Calculated properties

Crystal & Symmetry & Theory & Largest principal refractive index in the long-wavelength limit & E$_0$ (Wemple-DiDomenico model) [eV] \\
\hline
monoclinic CaLaMgTaO$_6$ & Pc & r2SCAN with the gap of HSE06, with independent particles & 2.01 & 9.9 \\
CuIn5Te8 & C2 & r2SCAN+rVV10 with the gap of HSE06, with independent particles & 3.11 & 3.3 \\